First-principles data

gaseous ClCN⁻, doublet, anion of: cyanogen chloride
functional: ωB97X-D3(BJ)
Hirshfeld charge on the Cl atom: -0.42 e
Hirshfeld charge on the C atom: -0.16 e
Hirshfeld charge on the N atom: -0.42 e
Hirshfeld spin population on the Cl atom: 0.53
Hirshfeld spin population on the C atom: 0.45
Hirshfeld spin population on the N atom: 0.02

gaseous C6H5Cl⁻, doublet, much stretched, anion of: chlorobenzene
functional: ωB97X-D3(BJ)
remark: the ion is at best metastable
Hirshfeld charge on the Cl atom: -0.67 e
Hirshfeld spin population on the Cl atom: 0.23

gaseous ClO2F, name: fluorodioxochlorine
functional: ωB97X-D3(BJ)
Hirshfeld charge on the Cl atom: 0.60 e
Hirshfeld charge on each O atom: -0.22 e
Hirshfeld charge on the F atom: -0.16 e

gaseous ClO2F⁻, doublet, much stretched, anion of: fluorodioxochlorine
functional: ωB97X-D3(BJ)
Hirshfeld charge on the Cl atom: 0.40 e
Hirshfeld charge on each O atom: -0.36 e
Hirshfeld charge on the F atom: -0.69 e
Hirshfeld spin population on the Cl atom: 0.37
Hirshfeld spin population on each O atom: 0.24
Hirshfeld spin population on the F atom: 0.15

gaseous ClF⁺, doublet, cation of: chlorine monofluoride
functional: ωB97X-D3(BJ)
Hirshfeld charge on the Cl atom: 0.81 e
Hirshfeld charge on the F atom: 0.18 e
Hirshfeld spin population on the Cl atom: 0.77
Hirshfeld spin population on the F atom: 0.23

gaseous ClO3⁺, singlet, cation of: chlorine trioxide
functional: ωB97X-D3(BJ)
Hirshfeld charge on the Cl atom: 0.89 e
Hirshfeld charge on each O atom: 0.04 e